(100)-oriented Si (2×1 reconstruction, starting termination of one H per dimer atom, subsequent HF uptake of 1.7 nm⁻²), recoil ejection of SiF2 from the surface, kick along the outward normal to the group SiF2 as a whole, which has 2 Si-Si bonds to the surface and whose Si lies 1.38 Å below the highest atom, 1.18 nm² cell at 0 K, one trajectory after a recoil of 5.86 eV | r2SCAN molecular dynamics | upward displacement of the SiF₂ after 13.3 fs 0.53 Å | upward displacement of the SiF₂ after 26.8 fs 1.01 Å | upward displacement of the SiF₂ after 46.3 fs 1.53 Å | upward displacement of the SiF₂ after 77.8 fs 2.01 Å | upward displacement of the SiF₂ after 136.3 fs 2.51 Å | upward displacement of the SiF₂ after 200.8 fs 3.01 Å